First-principles data

full-Heusler Co2SiTa was studied in DFT-r2SCAN, where its maximum local magnetic moment equals 1.41 μB, its μ0M equals 0.69 T, its magnitude of the spin polarization at the Fermi level equals 68 % and its energy of the lowest non-ferromagnetic order relative to the ferromagnetic state equals 10 meV per magnetic atom.
Ba2P2S6 (P21/c, no. 14) was studied in r2SCAN+rVV10, where its mass per unit volume equals 3.44 g/cm3, its decomposition energy (negative if stable) equals -64 meV per atom and its cohesive energy equals 4.40 eV/atom.
Hf2NbMo2C4H (C2/m, no. 12) was studied in DFT-PBEsol, where its E_form equals -0.53 eV/atom.
F6TiTl2 (P-3m1, no. 164) was studied in DFT-PBEsol, where its magnetic moment per atom equals 0.00 μ_B/atom.